Calculated properties

Within ωB97M-V//ωB97X-D3(BJ), the gas-phase dissociative ionization e⁻ + WOCl4(OMe2) → WOCl3(OMe2)⁺ + Cl + 2 e⁻ (remark: not checked against measurements) is found to have a 0 K thermochemical threshold energy of 10.24 eV.
the gas-phase dissociative electron attachment e⁻ + Si2H5(NiPr2) → SiH3SiH2NCH(CH3)2 + iPr⁻ (parent molecule: (diisopropylamino)disilane) was studied in PBE0-D3(BJ)//ωB97X-D3(BJ) (remark: not checked against measurements), where its 0 K thermochemical threshold energy equals 3.65 eV.